HSE06 gives the Hg_C defect in cubic diamond (carbon) (charge 0, spin 1, about C2v symmetry, nucleus: C with 4 C at 1.50 to 1.57 Å, 1.5 Å from the atom with the most spin, mean of 2 alike) a principal ¹³C hyperfine value (smallest in size) of -6.28 MHz, a principal ¹³C hyperfine value (middle in size) of -7.81 MHz, a principal ¹³C hyperfine value (largest in size) of -9.24 MHz and a core-polarization part of the isotropic ¹³C hyperfine coupling of 0.45 MHz.